Simulation summary

formula, symmetry, system, theory, remark, result
"Ge(111), with one H on each top Ge atom", -, "etch step (*Ge)GeF3 + HF(g) → *GeH + GeF4(g) (HF breaking the last Ge-Ge back bond; once the site has reacted with 2 HF), 1.25 nm² cell", RPBE//r2SCAN+rVV10, r2SCAN+rVV10 missed its lab check on barriers; a barrierless path may exist; may include the relief of strain in an etched pit; other bonds change too, reverse barrier (from an intermediate) 0.74 eV
SiFI2 adsorbed on CoSi(100) exposing both Co and Si atoms, -, -, rev-vdW-DF2, "some starts fell apart, so it may be short-lived", net Bader charge on the adsorbate -0.11 e; work function change on adsorption (one adsorbate per 1.17 nm²) 0.23 eV; highest harmonic wavenumber of the adsorbate 812 cm-1
β-Si3N4(0001) with 6.0 OH and 6.0 NH per nm², -, "reaction N-H* + Mo(C6H6)2 → N-Mo(C6H6)(C6H6·H)*, 1.50 nm² cell", optB88-vdW//r2SCAN+rVV10, not checked against measurements; a structure isn't fully relaxed; the path runs on past a lower product; the path was followed in a higher electronic state; the slab has a lower form, reaction energy (from the separated reactants to the adsorbed products) 1.58 eV
gaseous Ge(OH)4, -, name: tetrahydroxygermane, r2SCAN-D4//ωB97X-D3(BJ), not checked against measurements, vertical ionization energy 10.92 eV; adiabatic ionization energy 10.54 eV; adiabatic electron affinity 0.15 eV; anion vertical detachment energy 2.09 eV
an adatom of Cu on free-standing monolayer h-BN, -, -, r2SCAN+rVV10, -, most stable charge with Fermi level in mid gap 0.00 e
reaction WBr5(g) + 9/2 SiH4(g) → WSi2(s) + 5/2 SiBr2(g) + 9 H2(g), -, -, RPBE//rev-vdW-DF2, "this method missed its lab check, putting depositions too far uphill", electronic reaction energy -0.50 eV; reaction free energy with each gas at 1 bar (200 °C) -4.23 eV; reaction free energy with each gas at 1 bar (300 °C) -4.93 eV; reaction free energy with each gas at 1 bar (400 °C) -5.64 eV
InH3(CO)⁻(g) → InH2(CO)⁻(g) + H(g), -, -, ωB97M-V//ωB97X-D3(BJ), not checked against measurements, dissociation energy at 0 K 2.27 eV
Ni6Mo2P3, "Pmmn, no. 59", "r2SCAN structure, axes a < c < b", HSE06, -, "product ρλ of resistivity and mean free path (constant mean free path, along a) 17.0 ×10⁻¹⁶ Ω m²; product ρλ of resistivity and mean free path (constant mean free path, along b) 26.3 ×10⁻¹⁶ Ω m²; product ρλ of resistivity and mean free path (constant mean free path, along c) 23.4 ×10⁻¹⁶ Ω m²; product ρλ of resistivity and mean free path (constant mean free path, from the conductivity's mean over directions) 21.5 ×10⁻¹⁶ Ω m²"
low-density a-InGaZnO4 (ρ = 4.75 g/cm³), -, hydroxyl's H at interstitial H (charge +1), HSE06 on r2SCAN geometries, "such values missed their lab check, which had only other elements; a learned potential made the glass; some sites aren't minima in HSE06; some sites include a lasting rearrangement of the glass", "size of the quadrupole coupling C_Q of ²H (mean over the 3 sites where its O is bonded to 2 In and 1 Ga) 0.238 MHz; size of the quadrupole coupling C_Q of ²H (mean over the 3 sites where its O is bonded to 2 In and 1 Zn) 0.281 MHz; size of the quadrupole coupling C_Q of ²H (mean over the 3 sites where its O is bonded to 3 In) 0.246 MHz; size of the quadrupole coupling C_Q of ²H (mean over the 3 sites where its O is bonded to 1 In and 1 Ga) 0.282 MHz; size of the quadrupole coupling C_Q of ²H (mean over the 3 sites where its O is bonded to 1 In, 1 Ga and 1 Zn) 0.258 MHz; size of the quadrupole coupling C_Q of ²H (mean over the 7 sites where its O is bonded to 1 In and 2 Zn) 0.241 MHz"
"Ca-substituted Pbca ZrO2 (antipolar orthorhombic), Ca/(all cations) = 9.38%, compensating O vacancy site fraction = 4.69%", -, "stress-free, one quasi-random Zr29Ca3O61 cell", r2SCAN+rVV10, -, effective coordination number of Ca 6.5; mean bond length of Ca 2.343 Å; effective coordination number of Zr 6.5; mean bond length of Zr 2.139 Å; effective coordination number of O 3.4; mean bond length of O 2.149 Å
wurtzite aluminum nitride, "P63mc, no. 186", "nitrogen-site antimony (Sb_N), in its lowest form at each charge", r2SCAN, not checked against measurements, "relaxation volume (charge +1, Fermi level at the valence band top) 22.9 Å³; relaxation volume (charge +1, Fermi level at the conduction band bottom) 29.6 Å³; slope of the formation energy with tensile biaxial strain in the (001) plane (charge +1, Fermi level at the valence band top) -465 meV/%; slope of the formation energy with tensile strain under uniaxial stress along [100] (charge +1, Fermi level at the valence band top) -166 meV/%"
monoclinic hafnium oxide, "P21/c, no. 14", "silicon–oxygen complex (Si_Hf–O_i), charge +1, at a 3-fold site of O, C1 symmetry", r2SCAN, -, bond length O-O (at the defect) 1.354 Å; mean distance from Si to 2 O neighbours (for the defect's Si) 1.756 Å; net spin moment 1 μB
free pair of neutral silver and bismuth atoms, -, lowest electronic state found, scalar-relativistic r2SCAN, -, energy of the next electron configuration found above the lowest (0.4 Å apart) 0.18 eV; energy of the next electron configuration found above the lowest (0.6 Å apart) 0.03 eV; energy of the next electron configuration found above the lowest (1.2 Å apart) 0.18 eV; energy of the next electron configuration found above the lowest (1.3 Å apart) 0.52 eV; energy of the next electron configuration found above the lowest (1.4 Å apart) 0.21 eV; energy of the next electron configuration found above the lowest (1.5 Å apart) 0.72 eV
bare Mo(110) surface, -, "ordered monolayer of the phosphonic acid C12H27O3P (R-PO(OH)2 → RPO3* + H2, R = dodecyl), 3.58 molecules per nm², 1 per cell", r2SCAN+rVV10 on rev-vdW-DF2 geometries, this kind of calculation missed its lab check; such changes were mostly too negative, change in work function on coating -1.93 eV
"initially bare NiSi(010), in the setting Pnma, whose b is the shortest axis, after adsorbing 10.6 I per nm²", -, "reaction 1/2 I2(g) → I(surface), 1.13 nm² cell", RPBE//r2SCAN+rVV10, "not checked against measurements; a rebuilt layer, which a real surface needn't reach; the starting surface has a lower form", mean reaction energy (from zero up to this coverage) -0.49 eV; mean reaction energy (from 7.1 per nm² up to this coverage) 0.29 eV
EI fragmentation SiH3OO + e⁻ → [SiH3]⁺ + O2 + 2e⁻ (gas phase), -, parent molecule: silylperoxyl radical, B2GP-PLYP-D3(BJ)//ωB97X-D3(BJ), not checked against measurements, thermochemical threshold energy at 0 K 9.99 eV
diamond cubic Si, Fd-3m, "interstitial Nb, charge +2, spin 3/2, about Td symmetry, nucleus: Si with 4 Si at 2.35 to 2.44 Å and 1 Nb at 2.79 Å, 2.79 Å from the atom with the most spin, mean of 6 alike", HSE06, sensitive to the k-mesh; the isotropic part lacks core polarization, isotropic ²⁹Si hyperfine coupling a -1.67 MHz; axial ²⁹Si hyperfine coupling b (A∥ = a + 2b) -4.76 MHz
amorphous SiO2 with 4.1 OH per nm², -, "reaction O-H* + SiH3Cl → O-SiH3* + HCl, 1.45 nm² cell, gas at 10 Pa", transition-state theory on HSE06-D3(BJ)//r2SCAN+rVV10, r2SCAN+rVV10 missed its lab check on sticking probabilities; one patch of a glass that a learned potential made; the reference surface relaxed to a lower form; the slab has a lower form, log10 of the reverse rate constant in s⁻¹ (250 °C) 1.8; log10 of the reaction probability per collision (250 °C) -9.3
amorphous 1:1:4 indium-gallium-zinc oxide, -, "Ga atom (bonded to 4 O; 2.48 Å from the defect) at interstitial H (charge +1; as a hydroxyl; nearest metals Zn at 2.3 Å, Ga at 2.5 Å, Zn at 2.5 Å, In at 2.6 Å and Zn at 2.9 Å)", r2SCAN, such values missed their lab check; a learned potential made the glass; includes a lasting rearrangement of the glass, quadrupole coupling C_Q of ⁷¹Ga 8.2 MHz; field-gradient asymmetry η 0.69
HfSiO4, I41/amd, "vacancy of O, charge 0, atom: Si with 3 O at 1.68 Å, 1.4 Å from the defect", HSE06 ΔSCF on r2SCAN geometries, such values missed their lab check; the frozen core may make Si's shifts 10 to 20% too large, core-level Si 2p binding-energy shift (relative to the perfect crystal) -1.19 eV
polar orthorhombic (Pca21) Hf0.5Zr0.5O2 with Ce on 6.25% of the cation sites, -, "(111) film at +3% biaxial strain, one quasi-random Hf15Zr15Ce2O64 cell, single domain, axis 1 the long one and 3 along the polarization as counted from fluorite", LDA, not checked against measurements, elastic constant C11 299 GPa; elastic constant C22 370 GPa; elastic constant C33 366 GPa; elastic constant C23 115 GPa; elastic constant C13 87 GPa; elastic constant C12 108 GPa
gas-phase dissociative electron attachment e⁻ + guan → (CH3)2NC(N)NCH(CH3)2 + iPr⁻, -, "parent molecule: the neutral radical of the N,N'-diisopropyl-2-dimethylamidoguanidinato ligand", PBE0-D3(BJ)//ωB97X-D3(BJ), not checked against measurements, thermochemical threshold energy at 0 K 3.35 eV
free pair of neutral hydrogen and bromine atoms, -, "lowest electronic state found, head-on collision, by centre-of-mass energy", scalar-relativistic ωB97M-V, not checked against measurements, distance of closest approach (at 1000 eV) 0.1702 Å; distance of closest approach (at 3000 eV) 0.0887 Å
"loss of one F atom from adsorbed SiH2F2 to the Ir(211) surface, leaving SiH2F* and F*", -, -, harmonic transition-state theory on optB88-vdW//rev-vdW-DF2, the same calculation in rev-vdW-DF2 missed its lab check on barriers; a pose with a barely broken bond is lower; it probably has a faster way to split, "log10 of the backward rate constant in s⁻¹ (300 °C, per site at unit coverages) 6.2"